Crystal  Space group  System  Theory  Minimum Cl-Ni distance [Å]  Minimum Cl-Si distance [Å]  Distance from Cl to the nearest ideal Ni lattice site (vacant) [Å]  Cl hop length [Å]
Ni2Si  Pnma  Cl migration by the interstitial mechanism, at the highest saddle for diffusion in three dimensions, Cl next to 5 Ni and 2 Si, host Ni displaced off the lattice sites  r2SCAN  2.04  2.39  1.44  1.64